DFT results

an extra K atom in amorphous AlN, charge +1, mean over cells' lowest sites by r²SCAN (remark: this method missed its lab check; a learned potential made the glass) -> nearest-neighbor distance of K 2.52 Å
Si (silicon) (space group Fd-3m, No. 227), potassium interstitial at the extrinsic Frank partial, Burgers vector 1/3⟨111⟩, line along ⟨110⟩, fault plane (111), core structure: 5/7 ring, with every atom fourfold, one defect per 15.4 Å of line by r²SCAN -> K nearest-neighbour distance at the dislocation core (q = 0) 2.9 Å, Loewdin partial charge of the potassium atom at the dislocation core, for overall defect charge 0 0.81 e, Hirshfeld magnetic moment of K at the dislocation core in charge state 0 0.01 Bohr magnetons, lowest-energy site to core center distance (q = 0) 2.7 Å, Voronoi excess volume, before segregation, of its most favourable core site at charge 0 4.2 %
one extra K atom in porous carbon-doped silicon oxide (SiCOH) with two methyl groups for each three Si, charge +1, mean over cells' lowest sites by r²SCAN (remark: this method missed its lab check; the glass is a bond-switching model) -> nearest-neighbor distance of K 2.76 Å
sp²-bonded amorphous BN with a single K interstitial, charge +1, mean over cells' lowest sites by r²SCAN (remark: this method missed its lab check; the glass is a bond-switching model; the guest binds to a flaw of the glass in some cells) -> nearest-neighbor distance of K 2.73 Å
extra K atom in OSG (SiCOH) with a methyl group on every Si, charge +1, mean over cells' lowest sites by r²SCAN (remark: this method missed its lab check; the glass is a bond-switching model) -> nearest-neighbor distance of K 2.67 Å
potassium interstitial in amorphous MgAl2O4, charge +1, mean over cells' lowest sites by r²SCAN (remark: this method missed its lab check; a learned potential made the glass) -> nearest-neighbor distance of K 2.59 Å